r2SCAN molecular dynamics run on initially clean Cu(111) surface with Cl at a coverage of 9.1 × 10¹⁴ cm⁻², recoil ejection of Cu from the surface, Cu launched straight out along the surface normal, E_recoil = 7.485 eV, 9×Cu-Cu + 3×Cu-Cl bonds, 1.60 Å under the highest atom, A = 0.66 nm², T = 0 K, one run finished: outward normal displacement of Cu at t = 87.12 fs = 3.54 Å, outward normal displacement of Cu at t = 105.53 fs = 4.08 Å, outward normal displacement of Cu at t = 123.95 fs = 4.52 Å, outward normal displacement of Cu at t = 150.29 fs = 5.03 Å, outward normal displacement of Cu at t = 181.55 fs = 5.52 Å